## ScInO3 (space group R3, No. 146)
r2SCAN meta-GGA results
computed widest gap near the Fermi level: 3.643 eV
computed gap between filled and empty levels: 3.643 eV

## φ-AgIn2(100) surface, 13.6 Å thick film
vdW-DF-cx results
density of states within about 0.2 eV of the Fermi level: 0.445 states/eV per atom

## Mg6Si2N(111) surface (space group Fm-3m, No. 225), 9.8 Å thick film
DFT-LDA results
electron affinity: 3.84 eV

## LiNbO3-type ZnSnO3 (space group R3c), Zr substituting for Sn, 1 in 8
DD-RSH-CAM results
computed widest gap near the Fermi level: 4.861 eV
computed gap between filled and empty levels: 4.861 eV
measured: undoped ZnSnO3 (R3c): band gap 3.4 eV